Calculated properties

When S1 Sn1 Te1 (space group R3m, no. 160) is calculated with PBE+D3(BJ), the formation enthalpy is -0.1 eV/atom.